[SevenNet-l3i5 (machine-learned potential)] tetragonal KCuO (I4/mmm), biaxially strained by +3% in the (001) plane, cell otherwise fixed (remark: without LO-TO splitting): highest Γ-point phonon frequency = 543 1/cm
[PET-OMAD-S (machine-learned potential)] monoclinic Ag₂CdSiSe₃Te (Cm), +3% (100) biaxial strain: E_strained − E_unstrained = 11.51 meV/atom, average in-plane stress (σ_xx + σ_yy)/2 (tensile > 0) = 2.326 GPa
[LDA] orthorhombic Ga₄S₄TeSe (Imm2): shear modulus (VRH average) = 21.82 GPa, isotropic Young's modulus in the Voigt–Reuss–Hill (VRH) scheme = 53.30 GPa, ω_max(Γ) of the simulation cell = 396.0 1/cm, Poisson's ratio (Hill) = 0.222, polycrystalline longitudinal elastic wave velocity v_l = 3.784 km s⁻¹, transverse acoustic velocity v_T in polycrystalline form = 2.263 km s⁻¹
[LDA (VWN)+SOC] CaZn2Sn (Fm-3m) (remark: doubtful): average Fermi velocity = 6.511 10⁵ m/s
[r2SCAN] Rh2CuAl5 (Pm): mean density of states in a window of roughly ±0.2 eV centred on E_F = 0.258 states/eV per atom
[HSE06] orthorhombic KGaH₂ (Cmcm): heat of formation = -0.25 eV per atom
[r2SCAN] rhombohedral RaPdF₆ (R3̄m): m_h* (harmonic average over directions) = 4.954 m0
[LDA] rhombohedral MgSnTe₂ (R3̄m): mean density of states in a window of roughly ±0.2 eV centred on E_F = 0.039 states/eV per atom
[WC] rhombohedral PbTl₂Se₂O₈ (R3̄m): mean atomic volume = 16.3 A^3/atom
[HISS] orthorhombic LaYPt₂ (Amm2): B_0 = 96 GPa
[PBEsol] orthorhombic Mo₅Al (Cmmm), lattice fixed to that of Nb₅Al: mean density of states in a window of roughly ±0.2 eV centred on E_F = 1.015 states/eV per atom, unscreened plasma energy averaged over polarisation directions = 4.289 eV, direction-averaged ρλ = 10.19 10⁻¹⁶ Ω m²
[PET-OMat-S (machine-learned potential)] orthorhombic Si₃CSn₂ (Imm2): mean atomic volume = 21.0 A^3/atom
[MACE-MPA-0 (machine-learned potential)] CsKSe (R-3m): heat of formation = -1.10 eV per atom
[r2SCAN] monoclinic MgPbCdSnTe₄ (P2/m): calculated density = 6.614 g/cm³, average nearest-neighbor distance = 3.081 Å, a = 7.654 Å, unit-cell edge length b = 4.418 Å, c-axis length = 7.666 Å, conventional unit cell angle β = 109.5 °
[MACE-MPA-0 (machine-learned potential)] In3AlSe6 (R3): heat of formation = -0.52 eV per atom
[PBEsol] orthorhombic Sn₃Si₂Ge (Imm2): lowest zone-center optical phonon frequency (negative if imaginary) = 57.05 1/cm